Q: What does DFT (r2SCAN) give for TlHg2AgSe2S2 in #8?
A: The theoretical band gap is 0.00 eV.

Q: What does DD-RSH-CAM give for HgCd2MgS4 in #6 (-1.2% [001] uniaxial strain)?
A: The theoretical band gap is 2.70 eV.